{"compound": "hydrogenated amorphous carbon (a-C:H) with 36% H (modelled as C96H54)", "system": "reaction C=C + NH3 → C(NH2)-CH of one molecule with one C=C bond, at one 1.32 Å bond picked as typical, with the attacked C bonded to 3 C, and the double bond's other C to 3 C at angles of 116° and 126° to the bond, with the molecule beside it, before it reacts", "method": "r2SCAN+rVV10", "remark": "the glass is a bond-switching model", "partial charge of the attacked carbon from Bader analysis [e]": 0.10, "q_Bader of the double bond's other C [e]": -0.22, "net atomic charge of the molecule's N from Bader analysis [e]": -1.20, "partial charge (Bader) on the transferred H [e]": 0.42}